DFT results

We ran r²SCAN on ordered Si0.5Ge0.5 (space group Cm) and found that its calculated E_g (direct) is 0.927 eV. When calcite-type BGaO3 is calculated with HSE06@PBE, the calculated E_g (direct) is 6.120 eV. When Ge6SeTe5 (space group Cm) (+2% biaxial strain in the (001) plane, other dimensions held) is calculated with LDA, the calculated E_g (direct) is 0.608 eV. We ran GW (G0W0 from LDA) on ordered Ge0.5Si0.5O2 (space group Cmmm) and found that its calculated E_g (direct) is 5.502 eV.